Computed values

Th$_{3}$Pd$_{2}$Ga$_{5}$Al$_{4}$ intermetallic (space group Immm) was studied in r²SCAN, where its net magnetic moment equals 0.00 μB/atom.